Computed values

According to HSE06, C on Si's site next to interstitial F in alpha-quartz SiO2 (space group P3221) (remark: some electrons of C_Si–F_i(-3) may be the host's own; C_Si–F_i(-3) may not be converged; C_Si–F_i can rearrange into a lower defect) has a net magnetic moment of the defect with charge -3 of 0 μB. According to r²SCAN, the (001) surface of Cu6TaNbS8 (space group P-4m2) (ending in half a plane of Cu over 4 S, from the bulk band edges) has an ionization potential (IP) of 4.74 eV. At the r²SCAN level, the (110) surface plane of barium bismuth iridium oxide (Ba2BiIrO6) (space group P-1) (top layer O, then 2 Ba, from the bulk band edges) shows an EA of 2.15 eV. At the r²SCAN level, a random solid solution of Zr2Si0.25Ir0.75 (space group I4/mcm) shows a V/N of 20.0 Å3/atom. At the r²SCAN level, the Fe–Ga antisite pair in Sc-Fe-Ga compound ScFe6Ga6 (space group Immm) (charge: 0) shows a swap energy ΔE_swap for two nearby atoms of 0.87 eV. At the r2SCAN+rVV10 on a learned potential's paths level, Se_i diffusion in ordered CdTe0.75Se0.25 (space group P-43m) (path: the easiest) shows a migration energy of 0.56 eV. At the HSE06 level, the (110) surface of TiAuIn (space group F-43m) (ending in TiAuIn over TiAuIn, from the bulk band edges) shows an EA of 4.03 eV. At the r2SCAN with HSE06 band edges level, interstitial hydrogen (H_i) in Mg2GaPN4 (space group Pmn21) shows an E(+1/-1) - E_VBM of 2.75 eV and an E_CBM - E(+1/-1) of 1.30 eV. According to r2SCAN with HSE06 band edges, interstitial chlorine (Cl_i) in Ca(OH)Cl (space group P63mc) has a ZPL position for electron capture by a center of charge 0 of 4.68 eV, an E_rel (e⁻ capture at q = 0) of 1.45 eV, an emission maximum assuming radiative electron capture by a center of charge 0 of 3.23 eV and a free-to-bound emission linewidth at 300 K (electron capture in charge state 0) of 0.78 eV. At the r2SCAN+U level, the (11-20) surface plane of copper chromium oxide (CuCrO2) (space group P63/mmc) (top layer CuCrO2, then CuCrO2) shows a height of occupied surface states above the valence-band maximum (VBM) of 0.12 eV, a bulk CBM minus lowest unoccupied surface-state energy of 0.79 eV and an average surface stress (fxx + fyy)/2 (positive in tension) of 0.3 N/m. At the HSE06 level, a (001)-oriented Ca3Cu2O4Br2 surface (space group I4/mmm) (top layer Br, then Ca, from the bulk band edges) shows an EA of 4.35 eV. At the r2SCAN+U level, the (11-20) surface plane of zinc molybdenum oxide (Zn2Mo3O8) (space group P63mc) (top layer O, then half a plane of O and Mo) shows a height of occupied surface states above the valence-band maximum (VBM) of 0.77 eV and an average surface stress (fxx + fyy)/2 (positive in tension) of -0.4 N/m. According to r2SCAN+rVV10 with HSE06 band edges, a chromium dopant on an indium site (Cr_In) in AgInGeTe4 (space group I-4) has a zero-phonon line energy E_ZPL for capture of a hole by the defect with charge -1 of 0.70 eV, a Franck–Condon shift for hole capture at charge -1 of 0.11 eV, an average phonon energy ⟨ħω⟩ for hole trapping at a defect of charge -1 of 14 meV, a lower-bound estimate of the Huang–Rhys parameter S for hole trapping in charge state -1 of 7.7, a classical hole capture barrier from the configuration coordinate diagram (initial charge -1) of 0.81 eV and a free-to-bound emission peak (radiative hole capture, initial q = -1) of 0.59 eV. At the r2SCAN with HSE06 band edges level, Be on B's site in Na2BeB2O5 (space group C2/c) (remark: further charges may be stable) shows an E(0/-1) - E_VBM of 2.87 eV and an E_CBM - E(0/-1) of 3.89 eV. At the r²SCAN level, the (11-20) surface of Pd3CuAl4 (space group R3) (ending in Al over PdAl and, on the other side, ending in Al over CuAl) shows a mean E_surf of 1.78 J/m^2 and an average isotropic surface stress (positive = tensile) of 1.7 N/m. According to r²SCAN, Pt on Si's site next to interstitial O in diamond cubic Si (space group Fd-3m) has an E(+1/0) - E_VBM of -0.01 eV and an E(0/-1) - E_VBM of 0.71 eV.